{"compound": "tetragonal YSc2Rh4Al", "space_group": "P4/mmm", "method": "DFT-r2SCAN", "formation energy [eV/atom]": -0.99}
{"compound": "rhombohedral Rb2Ge2O3", "space_group": "R-3m", "method": "TASK", "calculated E_g [eV]": 2.40}